Calculated properties

Sr2PtAuGa12 (I4/mmm), (100) biaxial strain, ε = +1%
functional: HISS
D(E) averaged from about 0.4 eV below to about 0.4 eV above EF: 0.221 states/eV per atom
strain energy: 1.562 meV/atom
average in-plane stress (tensile positive): 1.222 GPa

AgNi8CuSn2 (P3m1)
functional: HSE06 hybrid DFT
D(E) averaged from about 0.4 eV below to about 0.4 eV above EF: 0.529 states/eV per atom

CoCu6Al7 (P2/m), -1.5% biaxial strain in the (001) plane
functional: r2SCAN meta-GGA
remark: doubtful: the k-mesh, or the interpolation on it, may be too coarse
D(E) averaged from about 0.4 eV below to about 0.4 eV above EF: 0.230 states/eV per atom

KBaMo6Se6 (P-6), using the KBaMo6Te6 cell parameters
functional: DFT (PBEsol)
D(E) averaged from about 0.4 eV below to about 0.4 eV above EF: 0.453 states/eV per atom

Sc3SnN2 (P63/mmc), at 6 GPa
functional: MS0
D(E) averaged from about 0.4 eV below to about 0.4 eV above EF: 0.229 states/eV per atom

Ti2Si2MoC5 (P3m1), P3m1 ordering, 25% unlike pairs
functional: DFT-LDA
D(E) averaged from about 0.4 eV below to about 0.4 eV above EF: 0.322 states/eV per atom

La6Co2Pd (P-31c)
functional: BEEF-vdW
D(E) averaged from about 0.4 eV below to about 0.4 eV above EF: 1.214 states/eV per atom
energy measured from that of the P-31m ordering with an unlike-pair fraction of 67%: -3.133 meV/atom

copper(II) hexafluorozirconate (P2_1/c)
functional: LDA (VWN)
D(E) averaged from about 0.4 eV below to about 0.4 eV above EF: 0.216 states/eV per atom
largest single-site spin moment (m_max): 0.000 μ_B

Ge5Si5C4 (R3m), P = 6 GPa
functional: DFT (PBEsol)
D(E) averaged from about 0.4 eV below to about 0.4 eV above EF: 0.235 states/eV per atom

TiNb3S4Se4 (P3m1), at 3 GPa
functional: r2SCAN+D3(BJ)-ATM
D(E) averaged from about 0.4 eV below to about 0.4 eV above EF: 0.360 states/eV per atom
spin polarization ratio near the Fermi energy: -33.44 %
largest single-site spin moment (m_max): 0.524 μ_B

TaV2Mo2Si10 (I4/mmm)
functional: r2SCAN meta-GGA
D(E) averaged from about 0.4 eV below to about 0.4 eV above EF: 0.269 states/eV per atom

MnFeCo3Ni3 (Cccm), +1% biaxial strain in the (001) plane
functional: DFT (PBEsol)
D(E) averaged from about 0.4 eV below to about 0.4 eV above EF: 1.247 states/eV per atom
spin polarization ratio near the Fermi energy: -5.85 %
largest single-site spin moment (m_max): 2.660 μ_B
strain energy: 1.383 meV/atom
average in-plane stress (tensile positive): 1.976 GPa

Sr2Ni4Mg3Zn3 (Cmmm)
functional: AM05
D(E) averaged from about 0.4 eV below to about 0.4 eV above EF: 0.501 states/eV per atom

MoSn3S7Te (P3m1)
functional: SOGGA
D(E) averaged from about 0.4 eV below to about 0.4 eV above EF: 0.398 states/eV per atom

NaAgBaCoV2O8 (P3m1)
functional: revTPSS
D(E) averaged from about 0.4 eV below to about 0.4 eV above EF: 0.202 states/eV per atom
spin polarization ratio near the Fermi energy: -99.87 %
largest single-site spin moment (m_max): 2.559 μ_B

Sc2Pd4ZnIn (C2/m), atomic ordering with R-3m symmetry
functional: BEEF-vdW
D(E) averaged from about 0.4 eV below to about 0.4 eV above EF: 0.573 states/eV per atom